First-principles data

1. amorphous SiO2 on amorphous InGaZnO4 (model 2), Zn atom (bonded to 2 O at 1.91 to 1.93 Å and 1 N at 1.92 Å; bonded to the added N; 1.0 Å into the amorphous InGaZnO4 from the interface) at an O vacancy with 2 N in place of 2 O beside it (charge 0; 2.6 Å into the amorphous InGaZnO4 from the interface) in a stack: r²SCAN ΔSCF on HSE06 geometries (remark: atoms' shifts narrowly missed their lab check; one small model of the interface; includes a wider rearrangement of the stack; atoms move off their sites) Zn 2p BE shift (reference: mean peak position inside the amorphous InGaZnO$_4$, defect absent) -0.01 eV
2. MoBr$_2$* + H* → MoBr* + HBr* step on the (110) facet of tetragonal-phase MoSi$_2$ with Mo/Si termination: harmonic transition-state theory on optB88-vdW//rev-vdW-DF2 (remark: the same calculation in rev-vdW-DF2 missed its lab check on barriers; no saddle, and the path may rise further) lg(k$_f$/s⁻¹) at 200 °C, site-normalised, unit coverages -8.0, lg(k$_f$/s⁻¹) at 300 °C, site-normalised, unit coverages -4.3, lg(k$_f$/s⁻¹) at 400 °C, site-normalised, unit coverages -1.7, lg(k$_{rev}$/s⁻¹) at 300 °C, site-normalised, unit coverages 11.6